Crystal & Symmetry & Case & Method & Remark & Calculated band gap [eV] \\
\hline
ZnSnSSe & P63mc & (0001) biaxial strain, ε = +0.5% & HSE & - & 1.28 \\
Ge2BiNbO6 & R3 & in the unit cell of Sn2BiNbO6 & B1WC & - & 3.03 \\
InB4P3Sb2 & R3m & - & HSE & doubtful & 0.41 \\
PdSi3P4 & I-42m & - & HSE & - & 0.93 \\
Hf4Zr2FeAs2 & Amm2 & -3% strain along [010], no Poisson relaxation & DFT-LDA & - & 0.00 \\
NiZnAs & F-43m & - & AM05 & - & 0.00 \\
Mn5Fe3 & Cmmm & - & r²SCAN & - & 0.00 \\
LaMnSiN & P4/nmm & (001)-layered antiferromagnetic order & HSE12 & - & 0.00 \\